With DFT (r2SCAN), we obtain for TmHg2 (#191) a formation energy of -0.44 eV/atom.
Calculations on AcAlGeO5 (#55) with DFT (r2SCAN) yield a magnetic moment of 0.00 μB/atom.
Calculations on Li2GaBi (Fm-3m) with r2SCAN with spin-orbit coupling yield an inversion energy by r2SCAN (negative if inverted) of -0.24 eV.
With r2SCAN+rVV10, we obtain for PdSe2 (#14) a density of 6.68 g/cm³ and a cohesive energy of 3.60 eV/atom. Measurements on PdSe2 (distorted pyrite-type orthorhombic, Pbca) find a density of 6.77 g/cm³.